Computed values

We ran r2SCAN meta-GGA on an O atom (bonded to 1 In, 1 Ga and 1 Zn; 3.20 Å from the defect) at interstitial H (charge +1; as a hydroxyl; nearest metals Ga at 2.5 Å, Ga at 2.5 Å, Zn at 2.6 Å, In at 2.9 Å and In at 3.2 Å) in low-density a-InGaZnO4 (ρ = 4.75 g/cm³) (remark: such values missed their lab check; a learned potential made the glass; the structure isn't a minimum in HSE06) and found that its ¹⁷O QCC (C_Q) is 4.54 MHz and its quadrupolar asymmetry parameter ηQ is 0.66.